Compound & Symmetry & Case & Method & Cell volume per atom [Å³/atom] \\
\hline
orthorhombic NbRu2Ta2W & Cmmm & -3% [001] uniaxial strain & DFT (PBEsol) & 16 \\